Computed values

[HSE06] β-gallium oxide, Mg_Ga–Si_Ga complex, charge +1, spin 1/2, on the Ga site with 4 O at a mean 1.84 Å and the Ga site with 6 O at a mean 2.00 Å, about C1 symmetry, nucleus: Ga with 6 O at 1.94 to 2.09 Å, 2.09 Å from the atom with the most spin (remark: the isotropic part lacks core polarization): principal ⁶⁹Ga hyperfine value (smallest in size) = -43.1 MHz, principal ⁶⁹Ga hyperfine value (middle in size) = -43.8 MHz, principal ⁶⁹Ga hyperfine value (largest in size) = -44.8 MHz
[HSE06] alpha-gallium nitride, B_Ga–Li_Ga complex, charge -1, spin 1/2, about C1 symmetry, nucleus: Ga with 4 N at 1.93 to 2.00 Å, 4.38 Å from the atom with the most spin (remark: the isotropic part lacks core polarization): principal ⁶⁹Ga hyperfine value (smallest in size) = 21.5 MHz, principal ⁶⁹Ga hyperfine value (middle in size) = 21.5 MHz, principal ⁶⁹Ga hyperfine value (largest in size) = 42.0 MHz